DFT results

WMoNi2 (Pmm2) / LDA / computed bandgap energy 0.00 eV